Simulation summary

CoNiAl₂ (space group P4/mmm, #123), +4.5% [100]/[001] shear strain
functional: PW91
net magnetic moment μ: 0.14 μB/atom

Y9Sc2InN12 (space group C2/m)
functional: GGA-PBE
remark: doubtful
average electron effective mass: 0.26 mₑ

Y₂In₂AlN₅ (space group R3̄m, #166), +2% biaxial strain parallel to (0001)
functional: GGA-PBEsol
average electron effective mass: 0.17 mₑ

CdMnSe2 (space group R-3m), +1.5% uniaxial strain along [0001]
functional: WC
net magnetic moment μ: 0.00 μB/atom

PbCdSSe (space group P3m1)
functional: PET-OMat-S (machine-learned potential)
lowest Γ-point phonon frequency excluding acoustic modes (imaginary reported as negative): 24.68 cm-1

Sr₂TiNbS₆ (space group P4/mmm, #123)
functional: GGA-PBE
formation enthalpy: -1.44 eV atom⁻¹

TiSi₂O₆ (space group C222, #21), -1.6% [010] uniaxial strain
functional: GGA-PBE
calculated direct band gap: 4.201 eV

In₄TeSe₂S (space group Fmm2, #42), -3% biaxial strain parallel to (001)
functional: GGA-PBE
strain energy E_s: 9.328 meV/atom
average in-plane stress (σ_xx + σ_yy)/2 (tensile > 0): -1.724 GPa

willemite-II Si₃N₄ (space group I4̄3d, #220), -2.4% biaxial strain parallel to (111)
functional: GFN1-xTB (tight binding)
harmonic average of the effective mass of holes over crystal directions: 2.278 mₑ
strain energy E_s: 16.59 meV/atom
average in-plane stress (σ_xx + σ_yy)/2 (tensile > 0): -10.84 GPa

Cd₂SSe (space group P3m1, #156)
functional: r²SCAN
calculated direct band gap: 1.202 eV

Rb₃NiF₆ (space group P1̄, #2)
functional: PBE+U
cell volume per atom: 18.9 Å3/atom

HfRuN2 (space group P-6m2)
functional: GGA-PBE
formation enthalpy: -0.17 eV atom⁻¹

Ti₄C₃N (space group R3̄m, #166)
functional: AM05
DOS near E_F (about ±0.2 eV): 0.205 states/eV per atom

SrGdCu₁₀ (space group P6/mmm, #191)
functional: SevenNet-0 (machine-learned potential)
elastic modulus C44: 34.77 GPa

GaAlSb₂ (space group R3m, #160)
functional: GGA-PBEsol
remark: doubtful: the gap is so narrow that the bands may be inverted
average electron effective mass: 0.03 mₑ

InGa2N3 (space group Cm), -1% biaxial strain in the (100) plane
functional: GGA-PBE
harmonic average of the effective mass of holes over crystal directions: 0.263 mₑ
strain energy E_s: 2.349 meV/atom
average in-plane stress (σ_xx + σ_yy)/2 (tensile > 0): -2.823 GPa

CoNiGeSi (space group Pmc2₁, #26)
functional: GGA-PBE
DOS near E_F (about ±0.2 eV): 0.357 states/eV per atom

AgPdCrF6 (space group P-31c)
functional: r²SCAN
maximum atom-resolved spin moment: 2.920 Bohr magnetons

PtS₂, nanosheet
functional: r²SCAN
E_vac − E_VBM: 6.67 eV

AgScSe₂ (space group R3̄m, #166)
functional: LDA
remark: doubtful: it includes the strain energy of another functional's geometry
formation enthalpy: -0.99 eV atom⁻¹

SbB2P3 (space group Cmcm)
functional: LDA
remark: doubtful: it includes the strain energy of another functional's geometry
formation enthalpy: 0.31 eV atom⁻¹

AlSe, nanosheet, +1.5% uniaxial strain along the shortest lattice vector, other dimensions fixed
functional: HSE06@PBE
calculated band-gap energy: 2.25 eV

BaSrHfTiO₆ (space group F4̄3m, #216), under 15 GPa pressure
functional: GGA-PBEsol
lattice constant a: 7.888 Å
calculated density: 7.407 g cm⁻³
average nearest-neighbor distance: 2.103 Å
shortest Hf nearest-neighbour distance: 2.027 Å
distance from Hf to its farthest first-shell neighbor: 2.027 Å
relative volume change: -6.931 %

ZrTiO4 (space group C2/m), +1.5% biaxial strain in the (010) plane
functional: r²SCAN
strain energy E_s: 6.103 meV/atom
average in-plane stress (σ_xx + σ_yy)/2 (tensile > 0): 4.755 GPa

HfNbN₂ (space group P6̄m2, #187)
functional: GGA-PBEsol
lattice constant a: 3.025 Å
lattice constant c: 5.502 Å
calculated density: 11.40 g cm⁻³
average nearest-neighbor distance: 2.211 Å
shortest Nb nearest-neighbour distance: 2.199 Å
distance from Nb to its farthest first-shell neighbor: 2.199 Å

TaS₂, nanosheet
functional: r²SCAN
work function: 5.09 eV

GeSi₃C₃Sn (space group C2, #5), +3% biaxial strain parallel to (001)
functional: PET-OMAD-S (machine-learned potential)
strain energy E_s: 20.54 meV/atom
average in-plane stress (σ_xx + σ_yy)/2 (tensile > 0): 7.617 GPa

WMoN2 (space group P-3m1)
functional: revPBE
DOS near E_F (about ±0.2 eV): 0.451 states/eV per atom
mean magnitude of the group velocity on the Fermi surface: 7.231 10⁵ m/s

SbBa₃ (space group Fm3̄m, #225)
functional: r²SCAN
DOS near E_F (about ±0.2 eV): 1.480 states/eV per atom
mean magnitude of the group velocity on the Fermi surface: 3.353 10⁵ m/s

Eu₂AgGa₁₀Si₂ (space group P4/nbm, #125)
functional: PBE+U
net magnetic moment μ: 0.00 μB/atom

CuIn₂ (space group P3̄m1, #164)
functional: GGA-PBE
formation enthalpy: 0.10 eV atom⁻¹

WMoCo₆ (space group P6̄m2, #187), +3% [112̄0] uniaxial strain
functional: LDA
DOS near E_F (about ±0.2 eV): 0.923 states/eV per atom
spin polarization near the Fermi level: -4.53 %
maximum atom-resolved spin moment: 0.247 Bohr magnetons